Simulation summary

[r2SCAN ΔSCF on r2SCAN+rVV10 geometries] silanol-terminated SiO2 (α-cristobalite, (101) face) with 4.9 single ≡Si–OH sites per nm², N atom (in C6H19N3OTa; bonded to 2 C and Ta; N-C 1.45 to 1.46 Å, N-Ta 2.00 Å) of the adsorbed product of the step O-Ta(NMe2)4* + H2O → O-Ta(NMe2)3(OH)* + HNMe2 (earlier: Ta(NMe2)5 binds at O-H and loses NMe2 as HNMe2), adsorbed at a surface density of 0.61 × 10¹⁴ per cm² (remark: not checked against measurements; the product may have lower forms): core-level N 1s binding-energy shift (relative to N bonded to 2 C and Ta in gaseous Ta(NMe2)5, the mean over its unlike such atoms) = 0.74 eV, initial-state part of the N 1s shift (relative to N bonded to 2 C and Ta in gaseous Ta(NMe2)5, the mean over its unlike such atoms) = 1.26 eV, final-state (screening) part of the N 1s shift (relative to N bonded to 2 C and Ta in gaseous Ta(NMe2)5, the mean over its unlike such atoms) = -0.52 eV